First-principles data

4-layer stack of BN in Ab Ba Ac Ca stacking, anion positions in capital letters, lowest atomic plane first / r2SCAN+rVV10 (remark: not checked against measurements) / mean electrostatic potential at layer 2's atoms minus layer 1's (from the bottom): 26.5 mV / electron transfer upward from layer 1 to layer 2: -0.15 ×10¹² cm⁻² / mean electrostatic potential at layer 3's atoms minus layer 2's (from the bottom): 119.7 mV / electron transfer upward from layer 2 to layer 3: -3.22 ×10¹² cm⁻² / mean electrostatic potential at layer 4's atoms minus layer 3's (from the bottom): -22.0 mV / electron transfer upward from layer 3 to layer 4: 0.17 ×10¹² cm⁻²
non-crystalline SiCN hydrogenated to 21 at.% H (cell formula Si46N32C26H28), one Ar atom, most stable site in a single supercell, center 2.35 Å from the nearest unperturbed host atom, shortest guest–host distance d(Ar–H) = 2.39 Å / PBE0-D3(BJ) on r2SCAN+rVV10 geometries (remark: not checked against measurements; the glass is a bond-switching model) / solution energy (from the free gas, negative if bound): -0.24 eV
the gas-phase reaction Sc(OEt)3 → Sc(OEt)2 + OEt / PBE0-D3(BJ) / Sc-O distance to the leaving ligand in the reactant: 1.873 Å / total Wiberg-Mayer bond order to the leaving ligand: 0.89 / relaxed force constant of the bond that breaks: 343 N/m / Bader charge on the leaving ligand in the reactant: -0.70 e / electronic dissociation energy to unrelaxed fragments: 473 kJ/mol
CdTe (space group F-43m), antiphase boundary on (110), after sliding sideways from the ideal structure, under 3% compressive strain along the plane's normal, counting the work against that constant stress, repeated every 30 Å / HSE06 on r2SCAN geometries (remark: not checked against measurements) / calculated band gap narrowing: 0.586 eV / valence band edge relative to the perfect crystal's: 0.464 eV / conduction band edge relative to the perfect crystal's: -0.123 eV / calculated band gap without the fault: 1.499 eV
adsorbed atomic H on Co/Si-terminated, (100)-oriented CoSi predosed with Si to a coverage of 16.2 × 10¹⁴ adatoms/cm², periodic surface cell of 1.17 square nanometres / optB88-vdW//rev-vdW-DF2 (remark: the same calculation in rev-vdW-DF2 missed its lab check on clean surfaces; the surface itself rearranges; the layer rearranges into a lower form than its reference; the layer is metastable) / formation energy (against H2(g)): -1.05 eV / change in adsorption energy from the clean surface (positive if weaker): -0.86 eV
fcc Cu [111]-tilt asymmetric GB (0 1 -1)/(-4 5 -1) (49.1°) / PBEsol + Landauer transport (remark: the same calculation in r2SCAN missed its lab check; a form of nearly equal energy has another resistance) / specific resistance: 0.197 fΩ m² / mean electron reflection probability (incident from the (0 1 -1) grain): 19.0 % / mean electron reflection probability (incident from the (-4 5 -1) grain): 18.4 % / Landauer conductance per area: 0.9505 ×10¹⁵ S/m²
amorphous In-Ga-Zn oxide (In:Ga:Zn = 5:1:6), In atom (with a share of the trapped electrons; neighbours O at 2.16, 2.23 and 2.25 Å; nearest metal Zn at 2.83 Å; 2.78 Å from the defect) at interstitial H (charge -1; as a hydroxyl; nearest metals Zn at 2.4 Å, Ga at 2.5 Å, Zn at 2.6 Å, In at 2.8 Å and In at 3.0 Å) / r2SCAN ΔSCF (remark: not checked against measurements; a learned potential made the glass; it may ionize in a larger cell; metals trap two of the electrons, and in HSE06 such forms are almost never as stable as charge +1; without the cell's charged background, about 0.2 eV higher per unit of positive charge) / core-level In 3d binding-energy shift (relative to its element's mean in the defect-free film): -0.43 eV
amorphous In-Zn-O with In:Zn = 1:3, O atom (bonded to 1 In and 3 Zn at 1.89 to 2.22 Å), pristine, quenched model 2 / r2SCAN (remark: such values missed their lab check; a learned potential made the glass) / quadrupole coupling C_Q of ¹⁷O: 1.71 MHz / field-gradient asymmetry η: 0.61